- ordered PtCoSi₀.₅Sn₁.₅ (Pm, no. 6): r2SCAN+rVV10 (remark: doubtful: it includes the strain energy of another functional's geometry) E_f -0.3 eV/atom
- KCdLuH6 (P3m1): DFT-PBEsol hole effective mass mh* harmonically averaged over directions 0.309 mₑ